Crystal; System; Theory; Remark; Result
Ir(C2H4)(acac)* → Ir(C2H4)* + acac* on Ir(100); acac: acetylacetonate; RPBE//rev-vdW-DF2; this method puts whole depositions too far uphill; ΔE_rxn (species adsorbed separately) -0.33 eV
uncovered Rh(111) surface; "reaction Et* → CH2=CH2* + H* (ligand's decomposition on a metal; following C2H6 → Et* + H), 0.99 nm² slab cell"; rev-vdW-DF2//r²SCAN+rVV10; "not checked against measurements; its electronic state is in doubt; r2SCAN+rVV10's magnetism here may be an artefact"; "energy of reaction -0.26 eV; best-site reaction energy to the product, among the sites sampled -0.35 eV"
formation of 2 NH2* from N2H4* on Ru(0001) at a precoverage of 2.9 CH2CHCH2 nm⁻²; simulation cell of 1.02 nm² in the surface plane; RPBE//rev-vdW-DF2; not checked against measurements; ΔE_rxn (species adsorbed separately) -1.73 eV
the reaction CH3CH2CH2CH3* → CH3CH2CH2CH2* + H* on Al/Cu-terminated η2-CuAl(001) (axes b < c < a); -; r²SCAN+rVV10//rev-vdW-DF2; not checked against measurements; ΔE_rxn (species adsorbed separately) 0.05 eV
surface reaction CH2C(C)NH2_ads → CHC(C)NH2_ads + H_ads on CoSi2(110), Co/Si termination; -; optB88-vdW//rev-vdW-DF2; not checked against measurements; ΔE_rxn (species adsorbed separately) 0.09 eV
(101)-oriented alpha-cristobalite SiO2 with a silanol number of 4.9 OH/nm2 (all single silanols); "reaction O-SiH3* + O → O-SiH2* + OH (hydrogen abstraction by a radical; following O-H* + SiH3(NiPr2) → O-SiH3* + HNiPr2; the grafted Si is bonded to one O of the surface), periodic cell with a 1.63 nm² cross section"; HSE06-D3(BJ)//r²SCAN+rVV10; not checked against measurements; E_rxn (non-interacting reactants to non-interacting products) -0.54 eV
Si2H6* + F* → SiH3SiH2* + HF* on Mo/Si-terminated tetragonal MoSi2(110); -; optB88-vdW//rev-vdW-DF2; "not checked against measurements; an adsorbate has partly split"; ΔE_rxn (species adsorbed separately) 0.76 eV
surface reaction Hf(NH2)F_ads → Hf(NH2)_ads + F_ads on HfN(100), Hf/N termination; -; r²SCAN+rVV10//rev-vdW-DF2; this method puts whole depositions too far uphill; ΔE_rxn (species adsorbed separately) 0.90 eV
Si(110), with one H on each top Si atom; "etch step (*Si)SiF3 → *SiF + SiF2(g) (SiF2 leaving; once the site has reacted with 2 HF), 1.25 nm² cell"; HSE06-D3(BJ)//r²SCAN+rVV10 with a ωB97M-V cluster correction; "r2SCAN+rVV10 missed its lab check on desorption; may include the relief of strain in an etched pit"; "net energy change of the reaction ending in isolated products 0.76 eV; energy required to desorb the volatile reaction product 0.34 eV"
bare p(2×2) reconstruction of Ge(100), dimers buckled; "reaction AlMe2* → AlMe* + Me* (further dissociation; following AlMe3 → AlMe2* + Me*; the grafted Al is bonded to two Ge of the surface), 1.28 nm² slab cell"; HSE06-D3(BJ)//r²SCAN+rVV10; not checked against measurements; "energy of reaction -0.23 eV; best-site reaction energy to the product, among the sites sampled -0.60 eV"
splitting of CH3N(CH3)CH2CH* into N(CH3)2* and CH2CH* on the (010) face of NiSi terminated by nickel and silicon (b the shortest axis, c the longest); -; RPBE//rev-vdW-DF2; not checked against measurements; ΔE_rxn (species adsorbed separately) -0.25 eV
fluorinated α-Al2O3(0001), with 10.2 F per nm²; "ligand transfer F* + AlCl(CH3)2 → CH3* + AlFCl(CH3), which hands CH3 to a top Al atom (originally bonded to 2 O and 2 F; already with 2 CH3 in place of as many F), 1.37 nm² cell"; r²SCAN+rVV10; "not checked against measurements; other bonds change too; the product has a lower form; the starting surface has a lower form"; "energy of the separated products relative to the separated reactants 3.28 eV; reaction energy of the product desorption step 2.56 eV"
Zr2Al2O7 (amorphous); reaction Al-O + HCl → Al-Cl + H-O of one molecule with one Al-O bond, one representative bond, r = 1.83 Å, attacked atom Al (neighbors O ×4), leaving atom O (neighbors Al ×3, Zr ×1, angles to the bond 92°/101°/110°); PBE0-D3(BJ) on r²SCAN+rVV10 geometries; "the same calculation in r2SCAN+rVV10 missed its lab check on reaction energies; a learned potential made the glass; other bonds change too; the search is unsure in glasses with a metal; the molecule falls apart with no barrier; the attacked bond doesn't fully break; includes a lasting rearrangement of the glass"; overall reaction energy from the free gas molecule and guest-free glass to the product (negative if downhill) 1.70 eV
elementary step MoOBr4* + * → MoOBr3* + Br* on Mo5Si3(110) with Si termination; -; rev-vdW-DF2; this method puts whole depositions too far uphill; ΔE_rxn (species adsorbed separately) -1.24 eV
surface-fluorinated monoclinic ZrO2(-111) (F coverage: 18.0 atoms/nm²); "ligand transfer F* + AlCl(CH3)2 → Cl* + AlF(CH3)2, which hands Cl to a top Zr atom (originally bonded to 5 F and 3 O; already with 2 Cl in place of as many F), lateral cell area of 1.33 nm²"; r²SCAN+rVV10; "not checked against measurements; the ligand ends on another atom; the starting surface has a lower form; the surface is metastable, as it has a lower form"; "energy of the separated products relative to the separated reactants 0.15 eV; reaction energy of the product desorption step 1.17 eV"
the reaction CH3I* → CH3* + I* on Al-terminated D023-ZrAl3(110); -; RPBE//rev-vdW-DF2; not checked against measurements; ΔE_rxn (species adsorbed separately) -1.80 eV
amorphous Ta2O5 surface with an OH density of 4.7 nm⁻²; "reaction O-H* + O-HfCl3* → (O)2HfCl2* + HCl (later ligand exchange; following O-H* + HfCl4 → O-HfCl3* + HCl; the grafted Hf is bonded to two O and one OH of the surface), 1.27 nm² slab cell"; ωB97M-V//r²SCAN+rVV10; "not checked against measurements; may be largely strain; one patch of a glass that a learned potential made"; "ΔE to the non-interacting products (reaction energy) 1.15 eV; reaction energy ΔE before by-product desorption, products adsorbed 0.83 eV; E_des (product) 0.32 eV"
the reaction CN* → C* + N* on Mo(321) precovered with 9.0 C per nm²; 1.11 nm² cell; optB88-vdW//rev-vdW-DF2; "not checked against measurements; the surface itself rearranges; the search may have missed a lower arrangement of the layer; may include a further rebuilding of the surface"; ΔE_rxn (species adsorbed separately) -0.52 eV